1. MnNbSe4 in C2/m: DFT-HSE06 theoretical band gap 0.00 eV
2. AlCl4 in C2/m: DFT-HSE06 theoretical band gap 4.11 eV
3. CsCaI2Br in P4/mmm: DFT-HSE06 theoretical band gap 4.91 eV
4. Rb2NpO4 in I4/mmm: DFT-r2SCAN theoretical band gap 1.67 eV
5. BaAg2ZrF8 in P2/m: DFT-r2SCAN theoretical band gap 2.92 eV
6. K3Pm2AcSe6 in C2/m: r2SCAN+rVV10 (remark: 4f levels left out) theoretical band gap 2.39 eV
7. V2Cl3F in C2/m: r2SCAN+U+rVV10 theoretical band gap 3.13 eV
8. Y4Te2SeS in P2/m: DFT-HSE06 theoretical band gap 0.00 eV
9. Nd2Pt2O7 in Fd-3m: DFT-HSE06 (remark: 4f levels left out) theoretical band gap 2.67 eV
10. KLa(NH2)4 in C2/c: DFT-HSE06 theoretical band gap 4.02 eV
11. AgSnSbTe3 in P21/m: r2SCAN+rVV10 theoretical band gap 0.37 eV
12. ZnNiO2 in R-3m: GW (G0W0 from r2SCAN) theoretical band gap 2.95 eV
13. Cs3ZrOF5 in I4mm: DFT-HSE06 theoretical band gap 6.01 eV
14. La2CuFeO6 in P21/c: r2SCAN+U theoretical band gap 0.53 eV
15. BaAg2GeSe3S in Cm: DFT-HSE06 theoretical band gap 1.05 eV
16. NH4CdBr3 in Pnma: DFT-HSE06 theoretical band gap 4.06 eV
17. Rb2U2S5 in Cmce: r2SCAN+rVV10 theoretical band gap 0.71 eV
18. SrYMnSe4 in P2_1/m: DFT-HSE06 theoretical band gap 0.95 eV
19. Rb2Si2O5 in C2/c: DFT-HSE06 theoretical band gap 5.78 eV
20. KGaSe2 in C2/c: DFT-HSE06 theoretical band gap 2.96 eV
21. LiPaSeS2 in P2_1/m: DFT-HSE06 theoretical band gap 1.15 eV
22. C14H10ClNO3S in P-1: DFT-HSE06 theoretical band gap 3.60 eV
23. Na5MnZr2F15 in Cmcm: DFT-HSE06 theoretical band gap 5.47 eV
24. Fe2TiO4 in P2_1: DFT-HSE06 theoretical band gap 2.27 eV; vs observed: Fe2TiO4 (Fd-3m): band gap = 2.2 eV